(2×2)-O_fcc/Ir(111) at θ_O = 0.25, O atom (bonded to H and C; donating an H bond to O) of intact adsorbed acetic acid, coverage 0.98 per nm² | r2SCAN ΔSCF on r2SCAN+rVV10 geometries (remark: at best metastable, as a reacted form is lower) | BE(O 1s) relative to the Fermi edge with single-line experimental calibration 533.17 eV
product complex (PC) for the ligand exchange NbF$_5$(g) + Al(CH$_3$)$_2$Cl(g) → NbClF$_4$(g) + Al(CH$_3$)$_2$F(g), singlet | ωB97X-D3(BJ) | r(Nb–F) of the scissile bond 2.09 Å | niobium-fluorine bond order from Mayer analysis for the bond that the reaction breaks 0.39 | r(Al–Cl) of the scissile bond 4.86 Å | aluminum-chlorine bond order from Mayer analysis for the bond that the reaction breaks 0.00 | Nb–Cl distance (bond formed in the reaction) 2.25 Å | Mayer bond index of the Nb-Cl bond that the reaction creates 1.16
reaction Ru(chd)(CO)3(g) + 2 [Al(CH3)2Cl]2(g) → RuAl2(s) + 2 Al(CH3)Cl2(g) + chd(g) + 3 CO(g) + 6 CH3(g), chd: 1,3-cyclohexadiene | rev-vdW-DF2 (remark: this method missed its lab check, putting depositions too far uphill) | electronic reaction energy ΔE$_r$ 14.42 eV | reaction Gibbs energy at 200 °C with all gaseous species at partial pressures of 1 bar 7.29 eV | reaction Gibbs energy at 300 °C with all gaseous species at partial pressures of 1 bar 5.99 eV | reaction Gibbs energy at 400 °C with all gaseous species at partial pressures of 1 bar 4.70 eV
MoO$_2$Cl$_2$* + SiCl$_3$* → MoO$_2$Cl* + SiCl$_4$* step on the (110) surface of Mo$_3$Si with Si termination | rev-vdW-DF2 (remark: this method puts whole depositions too far uphill) | reaction energy with each species adsorbed separately 1.08 eV
gas-phase reaction PH2(OtBu) → PH + tBuOH | ωB97M(2)//PBE0-D3(BJ) (remark: not checked against measurements; the products need a change of spin) | H$_{TS}$ − H$_{reactants}$ at 298 K, single step 258.7 kJ mol⁻¹
amorphous Ga-Zn oxide (Ga:Zn = 1:2), H atom (of a hydroxyl; nearest O at 0.969 and 2.31 Å; its O has Ga at 1.92 Å (which has 4 O), Zn at 1.98 Å (4 O)) at interstitial H (charge -1; as a hydroxyl; nearest metals Ga at 2.3 Å, Zn at 2.4 Å, Ga at 2.7 Å, Ga at 2.8 Å and Zn at 2.9 Å) | HSE06 on r2SCAN geometries (remark: such values missed their lab check, which had only other elements; a learned potential made the glass; metals trap two of the electrons, and in HSE06 such forms are almost never as stable as charge +1) | ²H C_Q 0.290 MHz | asymmetry η$_Q$ of the quadrupole coupling tensor 0.05
Si$_{28}$B$_6$P$_4$O$_{75}$ model of BPSG with three B and two P for every 14 Si, reaction B-O + HF → B-F + H-O of one molecule with one B-O bond, at one 1.35 Å bond picked for a low product, with the attacked B bonded to 3 O, and the leaving O to 1 B and 1 Si at an angle of 134° to the bond, in the product | r2SCAN+rVV10 (remark: the glass is a bond-switching model; the attacked bond doesn't fully break) | net Bader charge of the boron atom under attack 2.47 e | q$_{Bader}$(leaving O) -1.53 e | partial charge (Bader) on the molecule's F -0.86 e | net Bader charge on the transferring H 0.70 e
substitutional N on the O site in amorphous Ga-Zn-O (Ga:Zn = 1:5), at an O site originally bonded to Zn at 1.90 Å, Zn at 1.95 Å, Zn at 1.99 Å, Zn at 2.06 Å | HSE (remark: a learned potential made the glass; not checked against measurements, and a related check on crystals missed; a single hole may be bound too weakly; one site in one model) | transition level ε(0/1+) measured down from the CBM 1.44 eV | transition level ε(1-/0) measured down from the CBM 1.06 eV | transition level ε(0/1+) measured from the VBM 1.08 eV | transition level ε(1-/0) measured from the VBM 1.46 eV
Cu at the Σ5 (310)[001] symmetric tilt grain boundary in fcc Rh, substituting for Rh, 4.38 solute atoms per nm² | LAK + Landauer transport (remark: the same calculation in r2SCAN missed its lab check on pure metals' clean boundaries; may not be converged) | ΔRA relative to the clean boundary 0.074 fΩ m² | resistance-area product 0.577 fΩ m² | average electron reflection coefficient 57.8 % | Landauer–Büttiker conductance per unit area 1.003 ×10¹⁵ S/m²
Si3≡C• dangling bond near the SiO$_2$/4H-SiC polar-face interfaces, model 3, 0.8 Å into the 4H-SiC from interface 2, the C face, (000-1), of 4H-SiC against SiO2, total charge 0, reaction: C• + H2 → C-H + H | r2SCAN+rVV10 (remark: one path at one site in one model; the same calculation in HSE06 missed its lab check) | initial-state energy on the reaction path, measured from the bare neutral dangling bond and isolated H$_2$ 0.67 eV | transition-state energy relative to the isolated neutral dangling bond and gas-phase H$_2$ 0.73 eV | final-state energy, E$_{FS}$, with the bare neutral dangling bond and H$_2$ in the gas phase as the energy zero 0.55 eV | ΔE$_{rxn}$ (separated reactants → separated products) 0.30 eV
(001)-oriented rock-salt SrO/BaO superlattice, 2 and 2 cation planes in turn, stress-free, space group P4/nmm, pseudocubic axes a ≤ b | PBEsol on r2SCAN+rVV10 geometries (remark: this method missed its lab check) | ion-clamped dielectric constant in the a direction 4.12 | high-frequency relative permittivity ε$_∞$ in the b direction 4.12 | ε$_∞$ (E ∥ c) 4.07
bare Mo(110) slab, reaction Mo(NtBu)2(NMe2)2 → Mo(NtBu)2(NMe2)* + NMe2* (Mo(NtBu)2(NMe2)2 = bis(tert-butylimido)bis(dimethylamido)molybdenum) at a full inhibitor layer of aniline (bound by aniline → C6H6N* + ½ H2; 2.6 per nm²), less one molecule per cell,, 1.54 nm² cell, gas at 10 Pa | transition-state theory on r2SCAN+rVV10 (remark: not checked against measurements; an unconfirmed saddle; with estimated vibrations) | log10 of the forward prefactor in s⁻¹ at 250 °C, with the adsorbed state as the initial state 8.5 | log k (base 10, k in s⁻¹) for the surface reaction from the adsorbed state at 250 °C 7.3
an adlayer of atomic B on Pt(111), 1.29 nm² cell | rev-vdW-DF2 (remark: the surface itself rearranges; lies above a mixture of thinner and denser layers in rev-vdW-DF2) | Φ(θ = 4.7 nm⁻²) 5.82 eV | mean net charge per adsorbate from Bader analysis, coverage 4.7 per nm² 0.57 e
reactant complex of the gas-phase reaction SiCl(CH3)3 + Si(O)(OSiH3)2 → Si(CH3)3(OSiCl(OSiH3)2), singlet; second reactant: a molecular model of a silanone, which is an Si=O; surface modeled: silica | r2SCAN-D4//ωB97X-D3(BJ) (remark: not checked against measurements) | H(298 K) − ΣH(free reactants, 298 K) -63.0 kJ mol⁻¹
the gas-phase ligand exchange B(CH3)3 + Zn(C2H5)2 → B(CH2CH3)(CH3)2 + Zn(C2H5)(CH3) | r2SCAN-D4//ωB97X-D3(BJ) (remark: not checked against measurements) | enthalpy of the singlet transition state for step 2 of 2 relative to the separated reactants at 298 K 1.7 kJ mol⁻¹
alpha-quartz SiO2 [P3221], Sc on Si's site, charge 0, spin 1/2, about C1 symmetry, nucleus: Sc with 4 O at 1.89 to 2.11 Å, part of the defect, 2.11 Å from the atom with the most spin | DD-PBE0 on HSE06 geometries (remark: not checked against measurements; HSE06, which gave the structure, may spread the hole too far) | e²qQ/h of ⁴⁵Sc -46.4 MHz
the gas-phase dissociative electron attachment e⁻ + (CH2SiCl2)2 → C2H4Cl3Si2⁻ (SMILES Cl[Si]1C[Si](Cl)(Cl)C1) + Cl, parent molecule: 1,1,3,3-tetrachloro-1,3-disilacyclobutane | CCSD(T)//ωB97X-D3(BJ) (remark: not checked against measurements) | thermodynamic threshold (T = 0 K) 2.31 eV
Ru(10$\bar{1}$1)-adsorbed BH$_2$N(C(CH$_3$)(NCH$_3$))(CH$_3$) | rev-vdW-DF2 | ΔZPVE on adsorption -0.06 eV | total net Bader charge summed over the adsorbate atoms -0.62 e | ΔWF on adsorption, 0.93 nm² per adsorbate -1.30 eV | top harmonic vibrational frequency of the adsorbed species 3036 cm⁻¹
substitutional Ta on the Mo site next to S vacancy in freestanding 2H-MoS$_2$ monolayer | dielectric-dependent range-separated hybrid r2SCAN (remark: such values missed their lab check) | transition level ε(0/1+) measured from the VBM 0.13 eV | transition level ε(0/1+) measured down from the CBM 2.62 eV | (+1/0) charge transition level relative to the vacuum level -6.53 eV | transition level ε(1-/0) measured from the VBM 1.11 eV | transition level ε(1-/0) measured down from the CBM 1.65 eV | (0/-1) charge transition level relative to the vacuum level -5.55 eV
β-Si$_3$N$_4$(0001) (6.0 OH/nm², 6.0 NH/nm²), ordered monolayer of the silanetriol C2H8O3Si (O-H* + R-Si(OH)3 → O-Si(OH)2R* + H2O, R = ethyl) | BEEF-vdW on rev-vdW-DF2 geometries (remark: this kind of calculation missed its lab check; the silanes aren't cross-linked) | grafting density that minimizes the energy per molecule (candidates 2 and 4) 2.00 molecules/nm²
zinc blende ZnO, stress-free | r²SCAN (remark: not checked against measurements) | energy above the wurtzite phase 18.0 meV per formula unit
gas-phase dissociation toluene → C7H7 (SMILES Cc1[c]cccc1) + H | PBE0-D3(BJ)//ωB97X-D3(BJ) (remark: not checked against measurements) | BDE(0 K) 4.64 eV
gas-phase dissociative electron attachment e⁻ + PhPO3H2 → C6H6O3P⁻ (SMILES [O]P(=O)(O)c1ccccc1) + H, parent molecule: phenylphosphonic acid | r2SCAN-D4//ωB97X-D3(BJ) (remark: not checked against measurements) | thermodynamic threshold (T = 0 K) 0.56 eV
reaction SiH* → H* + Si* on Ni/Si-terminated NiSi(010) (axes b < a < c) | harmonic transition-state theory on rev-vdW-DF2 (remark: this method missed its lab check on barriers) | log10 of the forward rate constant in s⁻¹ at 200 °C 11.6 | log10 of the forward rate constant in s⁻¹ at 300 °C 11.8 | log10 of the forward rate constant in s⁻¹ at 400 °C 12.0 | 300 °C reverse rate constant per site at unit coverages, log10(k/s⁻¹) 11.0